transition-state theory on r2SCAN+rVV10 (no better than guessing on published processes) gives the initial uptake of MoO2Cl2 after the inhibitor (dimethylamino)trimethylsilane (100 Pa; a layer with a one-molecule gap in each cell wherever it stays) on bare Mo(110) versus 4H-SiC(0001), with one H on each top Si atom (p_precursor = 10 Pa) (remark: this method missed its lab check on sticking probabilities; first steps on ideal surfaces, not a film's selectivity; this approach missed its lab check on selectivity; uptake on Mo(110) may be too high) a log10 of the uptake rate on Mo(110) over that on H-terminated SiC (250 °C) of 13.3.